AlAs<sub>6</sub>In<sub>5</sub> (P31m, trigonal), (10-10) slab, t<sub>film</sub> = 12.7 Å | DFT-PBEsol | CBM depth below vacuum 4.14 eV
HfIr<sub>3</sub>Y<sub>2</sub> (P4/mmm, tetragonal), Pt atom occupying an Ir lattice site (12-fold site), sublattice concentration 1/27 | DFT (r2SCAN) | substitution energy E<sub>sub</sub> -0.67 eV
Bi<sub>5</sub>S<sub>4</sub>SbTe<sub>5</sub> (Cm, monoclinic), 2D sheet, 2L | HSE06+D3(BJ) (remark: doubtful) | harmonic average of the effective mass of holes over crystal directions 0.655 m₀
Ag<sub>3</sub>Au<sub>4</sub>La<sub>2</sub> (Fmmm, orthorhombic), (001) slab, t<sub>film</sub> = 21.7 Å | hybrid DFT (HSE06) | theoretical band gap 0.00 eV